Computed values

copper (Cu) (Fm$\bar{3}$m, No. 225), Ni_Cu-H_i pair, separated by 3.99 Å, 1 host atom adjacent to both, 6 Cu around H, 108-site supercell by r2SCAN -> minimum H-Cu distance 1.82 Å